Simulation summary

Compound & Case & Functional & Remark & Result \\
\hline
amorphous indium gallium zinc oxide with an atomic ratio of In:Ga:Zn = 3:1:2 & Zn atom (bonded to 5 O; to 6 O without the defect; 3.11 Å from the defect) at interstitial H (charge -1; as a hydroxyl; nearest metals Zn at 2.5 Å, Ga at 2.9 Å, In at 2.9 Å, Ga at 2.9 Å and In at 3.0 Å) & LAK on r2SCAN geometries & such values missed their lab check; a learned potential made the glass; it may ionize in a larger cell; metals trap two of the electrons, and in HSE06 such forms are almost never as stable as charge +1 & ⁶⁷Zn NQCC (C_Q) 13.0 MHz \\
bare Co(0001) & ordered monolayer of the alcohol C4H10O (R-OH → RO* + ½ H2, R = butyl), 5.44 molecules per nm², 2 per cell & rev-vdW-DF2 & - & total number of gauche linkages in the tails 0 per cell; mean molecule–substrate bond count 3 per molecule; mean bonding distance between oxygen in the molecule and cobalt in the surface 2.02 Å \\